Conduction-band electrons in BaZn(CO3)2 (space group No. 148) was studied in HSE06 + SOC, where its S at carrier concentration 1e+18 cm⁻³ and T = 300 K equals -466 μV/K, its S at carrier concentration 1e+19 cm⁻³ and T = 300 K equals -271 μV/K, its S at carrier concentration 1e+20 cm⁻³ and T = 300 K equals -104 μV/K and its S at carrier concentration 1e+21 cm⁻³ and T = 300 K equals -27 μV/K. Within r2SCAN + SOC, conduction-band electrons in Y3InO6 (space group No. 36) is found to have a maximum PF/τ at 300 K of 2.9 ×10¹⁰ W/(m K² s), a maximum PF/τ at 600 K of 7.7 ×10¹⁰ W/(m K² s) and a maximum PF/τ at 900 K of 13 ×10¹⁰ W/(m K² s). Within r2SCAN and r2SCAN+rVV10, Cu2C4N2H3SCl (space group No. 2) is found to have an optical dielectric constant of 4.82, an ionic dielectric constant of 5.21, a refractive index of 2.19, an optical birefringence of 0.391, an optical reflectivity at photon energies below Eg of 0.140 and an αe of 20.4 Å³ per formula unit. Within r2SCAN+U, MgMnSiO5 (space group No. 2) is found to have an rms vibrational amplitude of Mg in the a direction at 298 K of 0.083 angstrom, a √⟨u_b²⟩ of Mg at 298 K of 0.077 angstrom, a Mg c-axis RMS displacement at 298 K of 0.162 angstrom, an rms vibrational amplitude of Mn in the a direction at 298 K of 0.055 angstrom, a √⟨u_b²⟩ of Mn at 298 K of 0.055 angstrom and a Mn c-axis RMS displacement at 298 K of 0.052 angstrom. Cu15Si4-type Li15Ge4 was studied in r2SCAN meta-GGA, where its Drude plasma energy equals 1.7 eV, its Fermi velocity vF (rms) equals 0.21 ×10⁶ m/s, its D(EF) including both spins equals 0.40 per eV per atom, its electron-phonon coupling strength equals 0.45, its transport electron-phonon coupling constant equals 0.45 and its phonon energy ħω where cumulative λtr(ω) reaches λtr/2 equals 29 meV. Within r2SCAN+U, MnTaO4 (space group No. 2) (remark: without LO-TO splitting) is found to have a highest Γ-point phonon frequency of 812 1/cm. Within HSE06 + SOC, conduction-band electrons in BeCdSi2As4 (space group No. 82) is found to have a maximum PF/τ at 600 K with a Seebeck coefficient of at least 100 μV/K in magnitude of 54 ×10¹⁰ W/(m K² s). Within r2SCAN+rVV10, Sc2CF2 (space group No. 166) (at T = 300 K) is found to have a cubic-to-harmonic force ratio in percent at classical thermal displacements of 15, a 100 × τ_4ph⁻¹/τ_total⁻¹ for heat-carrying modes of 7 and a percentage of lattice thermal conductivity from wave-like tunnelling of 1. YScS3 (space group No. 62) (at T = 300 K) was studied in r2SCAN meta-GGA, where its κL along a equals 1.3 W/mK, its lattice thermal conductivity along the b axis equals 3.9 W/mK and its phonon thermal conductivity parallel to c equals 1.7 W/mK. Within r2SCAN meta-GGA, BaMnO2Se (space group No. 63) is found to have a Ba root mean square displacement (1D RMSD) at 0 K of 0.040 angstrom, a Mn root mean square displacement (1D RMSD) at 0 K of 0.040 angstrom, an O root mean square displacement (1D RMSD) at 0 K of 0.060 angstrom and a Se root mean square displacement (1D RMSD) at 0 K of 0.046 angstrom. Electrons in Ca5SnS6 (space group C2/m) was studied in HSE06 + SOC, where its S at carrier concentration 1e+18 cm⁻³ and T = 300 K equals -502 μV/K, its S at carrier concentration 1e+19 cm⁻³ and T = 300 K equals -306 μV/K, its S at carrier concentration 1e+20 cm⁻³ and T = 300 K equals -130 μV/K and its S at carrier concentration 1e+21 cm⁻³ and T = 300 K equals -29 μV/K. Within r2SCAN+rVV10 and r2SCAN, AgPSe2 (space group No. 19) is found to have a highest longitudinal piezoelectric constant e of 0.04 C m⁻², a maximum longitudinal piezoelectric coefficient d33* of 2.4 pC/N, a highest shear-mode piezoelectric charge coefficient of 6.1 pC/N, an absolute hydrostatic piezoelectric constant dh of 0.0 pC/N, a longitudinal g_max of 27.8 mV m/N and a max. thickness-mode k² of 0.1 %. Within HSE06 + SOC, conduction-band electrons in ordered Sr0.5Ca0.5ZrO3 (space group No. 65) is found to have a S at carrier concentration 1e+18 cm⁻³ and T = 900 K of -648 μV/K, a S at carrier concentration 1e+19 cm⁻³ and T = 900 K of -450 μV/K, a S at carrier concentration 1e+20 cm⁻³ and T = 900 K of -258 μV/K and a S at carrier concentration 1e+21 cm⁻³ and T = 900 K of -98 μV/K. Within r2SCAN + SOC, K2PdCl4 (space group No. 123) is found to have a Seebeck coefficient at zero doping and T = 900 K of -647 μV/K. KInP2O7 (space group No. 14) was studied in r2SCAN meta-GGA, where its K-projected mean phonon frequency equals 108 1/cm, its In-projected mean phonon frequency equals 177 1/cm, its P-projected mean phonon frequency equals 646 1/cm and its O-projected mean phonon frequency equals 512 1/cm. Within r2SCAN meta-GGA, Ca3BN3 (space group No. 123) is found to have an average on-site harmonic force constant for calcium of 127 N/m, an average on-site harmonic force constant for boron of 560 N/m and an average on-site harmonic force constant for nitrogen of 267 N/m.